Calculated properties

According to rSCAN, Mn3B4 (space group Immm, no. 71) (pressurized to 16 GPa) has a net moment of 0.94 μB per atom. According to DFT-LDA, monoclinic BaBiO3 (space group C2/m, no. 12) (+3% uniaxial strain parallel to [001]) has an energy relative to the unstrained cell of 6.867 meV/atom and a uniaxial stress, positive in tension of 4.835 GPa. At the BLYP level, VNiSi (space group Pnma, no. 62) shows a density of states within about 0.4 eV of the Fermi level of 0.785 states/eV per atom. At the DFT (PBEsol) level, MgY2Ag (space group Fm-3m, no. 225) shows a theoretical band gap of 0.00 eV. At the MACE-MPA-0 (machine-learned potential) level, CdHfSi2O7 (space group C2) shows a lowest optical phonon at the zone centre (negative if imaginary) of 17.77 cm⁻¹. At the SCAN0 level, Sr3RhC3P2N (space group Pm, no. 6) shows a theoretical band gap of 1.19 eV. At the HSE06 hybrid DFT level, BiVF6 (space group R-3, no. 148) shows a net moment of 0.25 μB per atom. At the DFT (PBEsol) level, Rb2KNb3O9 (space group P3m1, no. 156) (pressurized to 12 GPa) shows an onset of strong absorption (10 per μm) of 2.743 eV, a reflectance at 589 nm of 22.43 %, a refractive index at 589 nm of 2.800, an extinction coefficient at 589 nm of 0.002, a refractive index at 193 nm of 1.198 and an extinction coefficient at 193 nm of 0.269. According to r2SCAN meta-GGA, Cd2HfTiO6 (space group R3) has a theoretical smallest direct gap of 3.697 eV. According to PBEsol+DMFT, RuBi2O6 (space group C2/m, no. 12) ((100) in-plane biaxial strain of -1.6%) has a largest lasting moment of a d shell in the paramagnet of 0.229 μB, a largest instantaneous moment of a d shell of 1.679 μB and a mass enhancement of the quasiparticles of 1.184. At the HISS level, V11Co (space group Immm) shows a theoretical band gap of 0.00 eV. According to DFT (PBEsol), ScGaO3 (space group Pmn21, no. 31) has a mean electron mass of 1.18 electron masses. According to r2SCAN+rVV10, HfNbSe4 (space group P-3m1, no. 164) has a volume of 23.6 Å³ per atom. At the PBEsol+DMFT level, Co3Pd5 (space group P4/mmm) shows a largest lasting moment of a d shell in the paramagnet of 1.853 μB and a largest instantaneous moment of a d shell of 1.984 μB. According to r2SCAN meta-GGA, D024 TiPt3 (space group P63/mmc) (+2% biaxial strain in the (0001) plane) has a strain normal to the (0001) plane of -1.523 %. At the HSE12s level, Au4Ag2Cd3 (space group C2/m) (-2.4% biaxial strain in the (010) plane) (remark: doubtful: the k-mesh, or the interpolation on it, may be too coarse) shows a volume of 18.7 Å³ per atom. According to SOGGA11, BaZnPb2 (space group I4/mmm, no. 139) has a volume of 30.5 Å³ per atom. At the DFT-LDA level, CrFe5Al2 (space group I4/mmm, no. 139) shows an elastic constant C13 of 204.1 GPa, an elastic constant C33 of 335.4 GPa, an elastic constant C44 of 173.4 GPa, a largest spin moment on one atom of 2.043 μB, a magnetocrystalline anisotropy (positive for an easy axis) of -0.009 meV/atom and a magnetocrystalline anisotropy per volume (positive for an easy axis) of -0.131 MJ/m³. At the HSE03 level, C4N5Se3 (space group P-1, no. 2) shows a theoretical band gap of 0.00 eV. At the SOGGA level, Ca2MgGeN (space group P4/mmm, no. 123) shows a volume of 19.3 Å³ per atom. At the DFT (PBEsol) level, Li4RhO4 (space group I4/m) shows an elastic constant C44 of 28.80 GPa, a largest spin moment on one atom of 1.477 μB, a Poisson's ratio (Hill average) of 0.342, a longitudinal speed of sound in a polycrystal of 5.125 km/s, a transverse speed of sound in a polycrystal of 2.512 km/s and an elastic Debye temperature of 386.4 K. At the HSE12 level, Ti2TaMoC3 (space group P1) (remark: doubtful: it includes the strain energy of another functional's geometry) shows an energy relative to the P-1 order with 80% unlike pairs of -13.13 meV/atom. According to DFT (PBEsol), CsLiZrF6 (space group P312, no. 149) ((0001) in-plane biaxial strain of -1.5%) has a hole mass (harmonic mean over directions) of 2.226 m_e, an energy relative to the unstrained cell of 1.317 meV/atom and a mean in-plane stress, positive in tension of -0.758 GPa. At the TPSS level, MgSn3N (space group Pm-3m, no. 221) shows an energy of formation of 0.34 eV per atom. According to SCAN, fcc Ar (pressurized to 6 GPa) has a mean electron mass of 0.47 electron masses. In the lab, Ar (solid, Fm-3m) at ambient pressure shows an electron mass of 0.45 m_e (from Wannier series of methyl iodide impurity, impurity absorption spectra). According to N12, HfS3 (space group Cmcm, no. 63) has a hole mass (harmonic mean over directions) of 0.861 m_e. At the r2SCAN meta-GGA level, CuAuLi8 (space group I41/a, no. 88) ((001) in-plane biaxial strain of +1%) shows a volume of 16.1 Å³ per atom. At the r2SCAN+D3(BJ) level, HfSn4S8Se2 (space group C2/m) (-3% biaxial strain in the (001) plane) shows a longest distance from Se to its first shell of neighbours of 2.682 Å and a strain normal to the (001) plane of 3.307 %. At the PET-OMat-S (machine-learned potential) level, HgMg5Se4Te2 (space group P3m1, no. 156) shows a volume of 29.9 Å³ per atom. According to MS-B86bl, AlInPSb (space group Pm, no. 6) (remark: doubtful: it includes the strain energy of another functional's geometry) has an energy of formation of -0.23 eV per atom. According to r2SCAN+D3(BJ), WMo3S4Se2Te2 (space group P3m1) (P3m1 order with 8% unlike pairs) has an energy of formation of -0.72 eV per atom. At the DFT (PBEsol) level, La5CSe4 (space group I4, no. 79) shows an elastic constant C33 of 165.1 GPa, an elastic constant C44 of 25.66 GPa, a Poisson's ratio (Hill average) of 0.277, a longitudinal speed of sound in a polycrystal of 4.452 km/s, a transverse speed of sound in a polycrystal of 2.471 km/s and an elastic Debye temperature of 276.5 K.